Computed values

## Pd$_{2}$YZn$_{4}$ (space group P4$_{2}$/mnm)
PET-OMat-S (machine-learned potential) results
remark: without LO-TO splitting
highest zone-center phonon: 211 cm-1

## Ba$_{4}$BiSe$_{2}$ (space group I4$_{1}$/amd), La at the Ba position, site fraction 1/16
r²SCAN results
substitution energy: 0.78 eV

## CaSr<sub>2</sub>BaO<sub>4</sub> (space group P4/mmm)
rigid-ion Morse (force field) results
shear modulus (Hill average): 39.93 GPa
Young's modulus (Hill average): 101.5 GPa
highest zone-centre vibration of the computed cell: 479.2 cm⁻¹
Poisson's ratio (Hill average): 0.271
longitudinal speed of sound in a polycrystal: 5.031 km/s
transverse speed of sound in a polycrystal: 2.822 km/s

## GeMoSi$_{3}$W (space group P4mm)
GGA-PBEsol results
density of states within about 0.4 eV of the Fermi level: 0.157 states/eV per atom

## rhombohedral BaTiO3 (space group R3m)
LDA results
calculated widest gap near the Fermi level: 2.379 eV
calculated gap between filled and empty levels: 2.379 eV
observed: BaTiO3 (P4mm): band gap = 3.3 eV (n-type)

## AlCoLiTa (space group F-43m)
GGA-PBEsol results
bulk modulus: 164 GPa

## Ga$_{2}$Mg$_{4}$N (space group I4$_{1}$/amd)
GGA-PBEsol results
density of states within about 0.4 eV of the Fermi level: 0.164 states/eV per atom

## face-centered cubic gold, substitutional Rh atom, site fraction 1/27
r2SCAN+SOC results
remark: doubtful
density of states within about 0.4 eV of the Fermi level: 0.291 states/eV per atom

## C$_{2}$Fe$_{4}$GaZn (space group P-6m2), neutral Fe on the Zn site, 32 atoms per supercell, pure elements as reference
r²SCAN results
remark: doubtful: it includes the strain energy of another functional's geometry
formation energy: 0.32 eV

## europium tantalate (space group C2/c), neutral native Eu interstitial, 24-atom simulation cell
GGA-PBEsol results
density of states within about 0.4 eV of the Fermi level: 1.354 states/eV per atom
spin polarisation near the Fermi level: 99.97 %
net spin moment of the cell: 33 μB
largest spin moment on one atom: 6.347 μB

## AuCu$_{2}$Ni$_{2}$Zr (space group Imm2)
SevenNet-0 (machine-learned potential) results
shear modulus (Hill average): 46.23 GPa
Young's modulus (Hill average): 126.0 GPa
highest zone-centre vibration of the computed cell: 317.8 cm⁻¹
energy of mixing from ZrAuCu4 and ZrAuNi4 in the F-43m structure: -18.36 meV/atom
Poisson's ratio (Hill average): 0.363
longitudinal speed of sound in a polycrystal: 4.488 km/s

## Co$_{3}$Nb$_{4}$Rh (space group Fmm2)
HSE results
remark: doubtful: it includes the strain energy of another functional's geometry
energy of mixing from NbRh and NbCo in the Pmma structure: 30.05 meV/atom